DFT results

With one-shot HSE06 on r2SCAN+rVV10 orbitals and geometries, we obtain for a free-standing ZrO$_{2}$ slab (parent phase: polar orthorhombic Pca21, orientation: (101), cation layers: 6) (polar axis c, 1×2 cell, with 1 × (O²⁻ added on the positive face and O²⁻ taken off on the negative face) per 74 Å² cell) (remark: not checked against measurements) a surface formation energy (mean of both faces) of 1.62 J m⁻², a ΔE$_{tot}$ w.r.t. the bulk P21/c phase of 687.1 meV per cation, an energy of the parent bulk crystal relative to the bulk monoclinic (P21/c) phase of 62.4 meV per cation, a total-energy difference from the pristine slab per charge pair introduced at the surfaces (negative = stabilizing) of -0.663 eV and a shift in bulk-based ionization potential from the bare-slab value (averaged over both surfaces) of 0.15 eV.

With r2SCAN on r2SCAN+rVV10 geometries, we obtain for a free-standing (011) film of 8 cation layers cut from polar orthorhombic (Pca21) Hf0.5Zr0.5O2 (polar axis c, Hf and Zr in alternate planes, with 1 × (Cl⁻ added on the positive face and H⁺ added on the negative face) per 37 Å² cell) (remark: not checked against measurements) a surface formation energy (mean of both faces, relative to the crystal and free HCl at 0 K) of 1.09 J m⁻², an energy measured from the monoclinic (P21/c) bulk and a reservoir of free HCl at 0 K of 374.0 meV per cation and an energy of the parent bulk crystal relative to the bulk monoclinic (P21/c) phase of 54.6 meV per cation.